[r2SCAN+U] Na6Co(SO4)4·4H2O (P-1, #2): other spins edge below the valence band top = 0.05 eV, other spins edge above the conduction band bottom = 1.47 eV
[r2SCAN+rVV10 shifted to the HSE06 gap] K6SI2Cl2 (C2/m): onset of direct absorption at 1 per μm = 3.10 eV, computed onset above band gap = 0.11 eV, onset of direct absorption at 10 per μm = 4.88 eV, direct absorption at 589 nm = 0.00 per μm, efficiency of an ideal solar cell 0.5 μm thick by direct absorption = 3.5 %
[DFT-r2SCAN] NiPtZnIn (F-43m): mean Bader basin volume (Ni) = 13.0 Å³, mean Bader basin volume (Pt) = 20.4 Å³, mean Bader basin volume (Zn) = 11.6 Å³, mean Bader basin volume (In) = 14.5 Å³
[DFT-r2SCAN] L12 NbZn3: colour CIELAB (L*) = 67, colour CIELAB (a*) = 3, colour CIELAB (b*) = -5, colour CIELAB (C*) = 6
[DFT-r2SCAN] Mg3Rh4Sb (R-3m, #166): computed band gap with spin-orbit coupling = 0.00 eV
[DFT-r2SCAN] Au7Cu2Ga2 (C2/m, #12): absorption of a small sphere in water (400 to 700 nm) = 22 μm²/μm³, absorption of a small sphere in water (700 to 1350 nm) = 2.3 μm²/μm³
[DFT-r2SCAN] Mg7Zn2 (P-3m1, #164): states at the Fermi level = 0.37 per eV per atom
[r2SCAN+rVV10] C14H14MnN4O4 (Iba2, #45): electrons per atom (filled shells, Mn 3d) = 5.2, band centre from the valence band top (filled shells, Mn 3d) = -1.87 eV, electrons per atom (filled shells, C 2p) = 2.5, band centre from the valence band top (filled shells, C 2p) = -5.98 eV, electrons per atom (filled shells, O 2p) = 4.7, band centre from the valence band top (filled shells, O 2p) = -4.96 eV
[DFT-r2SCAN] Na2S2O6·2H2O (Pnma): field gradient Vzz (Na) = 1.07 ×10²¹ V/m², field gradient's asymmetry (Na) = 0.39, quadrupole coupling size (Na) = 2.68 MHz, highest NQR line (Na) = 1.37 MHz
[DFT-r2SCAN] Al2Ga5 (P4/mbm, #127): field gradient Vzz (Al) = 0.76 ×10²¹ V/m², field gradient's asymmetry (Al) = 0.45, quadrupole coupling size (Al) = 2.71 MHz, highest NQR line (Al) = 0.783 MHz
[DFT-r2SCAN] AgPd3Pt2 (P4/mmm, #123): absorption of a small sphere in water (400 to 700 nm) = 15 μm²/μm³, absorption of a small sphere in water (700 to 1350 nm) = 2.8 μm²/μm³
[r2SCAN+rVV10] Cs2GaMnS4 (Fddd, #70): hole mass (along b) = 1.8 m_e, hole mass (along a) = 7.1 m_e